DFT results

Q: What does DFT (r2SCAN) give for a (100)-oriented surface of Pd4Ag3Ga (#139) (t_film = 6.2 Å)?
A: The surface formation energy is 1.26 J/m^2.

Task: estimate the DFT (PBEsol) result for TaRu2Ge (#139).
Answer: density of electronic states g(E) within roughly 0.2 eV on either side of the Fermi level 0.384 states/eV per atom, avg. Fermi velocity vF 5.084 10⁵ m/s, GH 77.81 GPa, Young's modulus E in the Hill approximation 212.6 GPa, elastic stiffness c11 326.7 GPa and elastic stiffness c12 251.5 GPa

Task: estimate the DFT (LDA) result for a (311)-oriented surface of L12 NbRu3 (#221) (t_film = 3.5 Å) (remark: doubtful: it includes the strain energy of another functional's geometry).
Answer: surface formation energy 3.52 J/m^2

Task: estimate the hybrid DFT (HSE06) result for neutral molybdenum on the aluminum site (next to 7 Al, 3 Cu and 2 Mo) in TaMoCuAl8 (#8) (33 atoms per supercell).
Answer: density of electronic states g(E) within roughly 0.4 eV on either side of the Fermi level 0.240 states/eV per atom

Q: What does DFT (PBEsol) give for the (11-20) surface of CoPt3 (R-3m) (4.1 Å film)?
A: The net magnetization is 0.94 μB/atom.

Task: estimate the DFT (r2SCAN) result for YAgPd4Bi2 (#123).
Answer: lattice parameter a 3.472 Å, lattice constant c 6.537 Å, mass per unit volume 10.96 g cm⁻³, mean distance to the closest neighbouring atom 2.929 Å, average distance from Y to its 14 nearest neighbors 3.120 Å and average distance from Ag to its 14 nearest neighbors 3.120 Å

Task: estimate the TM result for a neutral hafnium vacancy defect in ScHf2Fe9 (#166) (36 atoms per supercell).
Answer: density of electronic states g(E) within roughly 0.4 eV on either side of the Fermi level 0.914 states/eV per atom, spin polarization ratio near the Fermi energy -7.18 %, total spin magnetic moment of the cell 51.27 Bohr magnetons and maximum local spin moment 2.337 Bohr magnetons

Task: estimate the hybrid DFT (HSE06) result for a (100)-cut slab of Co3PtNi2 (~11 Å thick, indexed on the ordered crystal's axes, outermost Ni replaced by Cu).
Answer: density of electronic states g(E) within roughly 0.2 eV on either side of the Fermi level 0.245 states/eV per atom, spin polarization ratio near the Fermi energy 0.42 % and maximum local spin moment 2.235 Bohr magnetons

Q: What does DFT (r2SCAN) give for the neutral nitrogen self-interstitial in TaMoCN (#156) (32-atom cell, μi = μi(pure element))?
A: The E_f is 3.85 eV.

Q: What does DFT (PBEsol) give for Sr2ZnNAs (P21/m)?
A: The V/N is 22.1 Å³ per atom.

Task: estimate the hybrid DFT (HSE06) result for Ta substituting for Ca in CaGe2O5 (P-1) (1 in 4).
Answer: calculated largest energy gap near the Fermi level 2.163 eV, calculated gap between the highest occupied and lowest unoccupied levels 1.026 eV, total spin magnetic moment of the cell 1 Bohr magnetons and maximum local spin moment 0.137 Bohr magnetons

Q: What does hybrid DFT (HSE06) give for the neutral oxygen interstitial in Zn3S2Se (#119) (30-atom cell, μi = μi(pure element))?
A: The E_f is 0.30 eV.